Simulation summary

Compound & Space group & Functional & Shear modulus [GPa] & Young's modulus [GPa] & Poisson ratio & Density [g/cm³] & Hydrostatic bulk modulus [GPa] & Universal anisotropy index \\
\hline
AlPdMg$_{2}$ & P6$_{3}$/mmc & DFT (r2SCAN) & 45.8 & 116 & 0.26 & 4.20 & 78.4 & 0.15 \\
RhNb$_{4}$Ta$_{3}$ & P4/mmm & DFT (r2SCAN) & 49.3 & 137 & 0.39 & 12.1 & 201 & 0.10 \\
Al$_{2}$Mg$_{2}$CaN$_{4}$ & Cm & DFT (r2SCAN) & 82.1 & 206 & 0.25 & 3.07 & 139 & 0.36 \\
CoMgP & P4/nmm & DFT (r2SCAN) & 74.4 & 184 & 0.24 & 4.59 & 116 & 0.03 \\